Simulation summary

Q: What does r2SCAN meta-GGA give for V$_\text{O}^{×}$ (next to 1 Pb and 1 Ta) in trigonal K3 O9 Pb1 Ta2 (P$\bar{3}$m1) (30-atom supercell, referenced to the pure elements)?
A: The ΔE$_f$ is -0.15 eV.